Q: What does r²SCAN give for LiSr2C3H [No. 127]?
A: The distance to the next valence band is 1.17 eV.

Task: estimate the r2SCAN+rVV10 result for Cu2Ge3Te4 [No. 12].
Answer: distance to the next valence band 0.16 eV

Q: What does r²SCAN give for argyrodite Cu7PSe6 [No. 198]?
A: The distance to the next valence band is 0.00 eV.

Q: What does r²SCAN give for K3In2RhO6 [No. 12]?
A: The distance to the next valence band is 0.00 eV.

Q: What does r2SCAN+rVV10 give for C10H12ClNO3 [No. 4]?
A: The distance to the next valence band is 0.00 eV.

Q: What does r2SCAN+rVV10 give for RbAgZrCl6 [No. 163]?
A: The distance to the next valence band is 0.00 eV.

Q: What does r2SCAN+rVV10 give for Ba2Se3 [No. 36]?
A: The distance to the next valence band is 0.08 eV.

Task: estimate the r²SCAN result for Ba2Mg3H10 [No. 12].
Answer: distance to the next valence band 0.01 eV

Task: estimate the r²SCAN result for AgV3O8 [No. 11].
Answer: distance to the next valence band 0.00 eV

Q: What does r2SCAN+rVV10 give for C14H15BrO4S [No. 2]?
A: The distance to the next valence band is 0.12 eV.

Task: estimate the r²SCAN result for ordered Hg0.5Cd0.5CO3 [No. 15].
Answer: distance to the next valence band 0.00 eV

Q: What does r²SCAN give for NaTaO2 [No. 194]?
A: The distance to the next valence band is 0.42 eV.

Q: What does r²SCAN give for NaMg2TcN4 [No. 31]?
A: The distance to the next valence band is 0.00 eV.

Q: What does r2SCAN+rVV10 give for Rb5TaTl2As4 [Pnma]?
A: The distance to the next valence band is 0.00 eV.

Q: What does r²SCAN give for LiAgC2 [No. 187]?
A: The distance to the next valence band is 2.00 eV.

Task: estimate the r2SCAN+rVV10 result for C10H17ON [P1].
Answer: distance to the next valence band 0.79 eV

Q: What does r²SCAN give for Tl2Ni3Se4 [No. 69]?
A: The distance to the next valence band is 0.33 eV.

Q: What does r²SCAN give for FrNb(AsO4)2 [No. 12]?
A: The distance to the next valence band is 0.01 eV.

Q: What does r2SCAN+rVV10 give for C10H12BrNO2 [No. 4]?
A: The distance to the next valence band is 0.00 eV.

Task: estimate the r2SCAN+rVV10 result for BaYCuTeSe2 [No. 63].
Answer: distance to the next valence band 0.10 eV

Q: What does r2SCAN+rVV10 give for NaAgHgCl4 [Imma]?
A: The distance to the next valence band is 0.00 eV.

Task: estimate the r²SCAN result for Ag5BiF8 [I-4m2].
Answer: distance to the next valence band 0.14 eV

Q: What does r²SCAN give for NaBaPO4 [P3m1]?
A: The distance to the next valence band is 0.23 eV.

Task: estimate the r²SCAN result for perovskite PrScO3.
Answer: distance to the next valence band 0.00 eV

Q: What does r2SCAN+rVV10 give for Tl2Ag2ZrSe4 [No. 12]?
A: The distance to the next valence band is 0.18 eV.

Q: What does r²SCAN give for SmBiO3 [No. 12]?
A: The distance to the next valence band is 0.42 eV.

Q: What does r2SCAN+rVV10 give for C20H24Cl4N6Zn2 [No. 2]?
A: The distance to the next valence band is 0.01 eV.

Q: What does r2SCAN+rVV10 give for Cs6HBr2Cl3 [C2/m]?
A: The distance to the next valence band is 1.87 eV.

Q: What does r2SCAN+rVV10 give for C10H8O3 [No. 2]?
A: The distance to the next valence band is 0.06 eV.

Q: What does r2SCAN+rVV10 give for α-P4S3I2?
A: The distance to the next valence band is 0.01 eV.

Task: estimate the r²SCAN result for BiHgOS [No. 5].
Answer: distance to the next valence band 0.01 eV

Task: estimate the r2SCAN+rVV10 result for C11H6F5NO2 [No. 2].
Answer: distance to the next valence band 0.07 eV